Computed values

According to r2SCAN+U shifted to the HSE06 gap, BaCo₂O₁₁Sn₄ [C2/c] has a computed onset above band gap of 1.25 eV, an onset of direct absorption at 10 per μm of 4.71 eV, a direct absorption at 589 nm of 0.00 per μm and an efficiency of an ideal solar cell 0.5 μm thick by direct absorption of 1.2 %.
According to r2SCAN meta-GGA, Ba₅GePt₂ [I4/mcm] has a formation energy of -0.70 eV per atom.
According to HSE06 hybrid DFT, TiP2O7 [P21/c] has a computed least direct gap of 4.66 eV and a computed band gap with spin-orbit coupling of 4.62 eV.
According to r2SCAN meta-GGA, Fe₂NiPt [P4/mmm] has a shear modulus of 83.5 GPa, a Young's modulus of 220 GPa, a Poisson ratio of 0.32, a density of 12 g/cm³, a hydrostatic bulk modulus of 200 GPa and a universal anisotropy index of 1.2.